First-principles data

Q: What does HSE06+D3 give for Sn3S2Se4 in P-3m1?
A: The a-axis lattice constant is 3.758 Å, the lattice parameter c is 18.75 Å, the mass density is 5.328 g/cc, the mean distance to the closest neighbouring atom is 2.642 Å, the distance from sulfur to the closest atom in its first coordination shell is 2.592 Å and the d_max from S to its first coordination shell is 2.592 Å.

Q: What does HSE06 give for MgBe2ZnS4 in P-42m (under biaxial strain of +1% in the (001) plane)?
A: The a-axis lattice constant is 5.191 Å, the lattice parameter c is 5.273 Å, the mass density is 2.757 g/cc, the mean distance to the closest neighbouring atom is 2.212 Å, the distance from zinc to the closest atom in its first coordination shell is 2.345 Å and the d_max from Zn to its first coordination shell is 2.345 Å.

Q: What does r2SCAN give for KNa2Au3SbP in R3m (under biaxial strain of -0.8% in the (0001) plane)?
A: The a-axis lattice constant is 5.837 Å, the lattice parameter c is 20.14 Å, the mass density is 6.947 g/cc, the mean distance to the closest neighbouring atom is 2.765 Å, the distance from antimony to the closest atom in its first coordination shell is 2.713 Å and the d_max from Sb to its first coordination shell is 2.713 Å.

Task: estimate the HSE06 result for RbAu3Si in R3m.
Answer: a-axis lattice constant 6.854 Å, lattice parameter c 8.742 Å, mass density 9.867 g/cc, mean distance to the closest neighbouring atom 2.647 Å and mean interatomic distance between silicon and its 6 nearest neighbouring atoms 2.532 Å

Q: What does r2SCAN give for n = 3 Ruddlesden–Popper Sr4Ti3O10 (under biaxial strain of -0.8% in the (110) plane)?
A: The a-axis lattice constant is 3.899 Å, the lattice parameter c is 27.92 Å, the mass density is 5.118 g/cc, the mean distance to the closest neighbouring atom is 2.097 Å, the distance from oxygen to the closest atom in its first coordination shell is 1.937 Å and the d_max from O to its first coordination shell is 1.975 Å.
When unstrained Sr4Ti3O10 (Ruddlesden-Popper, I4/mmm) is measured, a = 3.9, c = 28.1 Å.

Task: estimate the r2SCAN result for MgHg3S2Te2 in R3m (under biaxial strain of +1% in the (0001) plane).
Answer: a-axis lattice constant 4.446 Å, lattice parameter c 42.78 Å, mass density 6.433 g/cc, mean distance to the closest neighbouring atom 2.652 Å, distance from sulfur to the closest atom in its first coordination shell 2.548 Å and d_max from S to its first coordination shell 2.661 Å

Task: estimate the HSE06 result for MnAlSn in Pnma.
Answer: a-axis lattice constant 6.508 Å, lattice constant b 3.229 Å, lattice parameter c 8.619 Å, mass density 7.358 g/cc, mean distance to the closest neighbouring atom 2.595 Å and distance from manganese to the closest atom in its first coordination shell 2.572 Å

Task: estimate the HSE06 result for Cd4SSeTe2 in I-42m.
Answer: a-axis lattice constant 6.296 Å, lattice parameter c 12.54 Å, mass density 5.449 g/cc, mean distance to the closest neighbouring atom 2.656 Å and mean interatomic distance between cadmium and its 4 nearest neighbouring atoms 2.726 Å

Q: What does r2SCAN give for Hf4InSnN2 in P-6m2?
A: The a-axis lattice constant is 3.240 Å, the lattice parameter c is 14.66 Å, the mass density is 12.15 g/cc and the mean distance to the closest neighbouring atom is 2.449 Å.

Task: estimate the r²SCAN+D3(BJ) result for HfSnSe2Te2 in P-3m1 (uniaxial strain ∥ [0001]: -2.4%).
Answer: a-axis lattice constant 3.902 Å, lattice parameter c 12.66 Å, mass density 7.066 g/cc, mean distance to the closest neighbouring atom 2.799 Å, distance from hafnium to the closest atom in its first coordination shell 2.866 Å and d_max from Hf to its first coordination shell 2.866 Å

Q: What does r2SCAN give for Si3C in P-3m1 (uniaxial strain ∥ [11-20]: +1%)?
A: The a-axis lattice constant is 3.407 Å, the lattice parameter c is 11.72 Å, the mass density is 2.699 g/cc, the mean distance to the closest neighbouring atom is 2.023 Å, the distance from carbon to the closest atom in its first coordination shell is 1.913 Å and the d_max from C to its first coordination shell is 2.054 Å.

Q: What does r2SCAN give for Nb2Ru3Sn2 in R3m?
A: The a-axis lattice constant is 4.440 Å, the lattice parameter c is 21.54 Å, the mass density is 9.841 g/cc and the mean distance to the closest neighbouring atom is 2.673 Å.